Calculated properties

reaction HfCpN* → HfN* + (Cp)* on Hf/N-terminated HfN(100) / rev-vdW-DF2 (remark: DFT didn't follow the whole path) / breaking Hf-C bond distance at the TS 2.98 Å / abs(ν_imag) at the TS, rigid slab 85 cm^-1 / net atomic Bader charges summed over the adsorbate in the transition state -1.07 e / zero-point vibrational energy correction to the forward reaction barrier -0.07 eV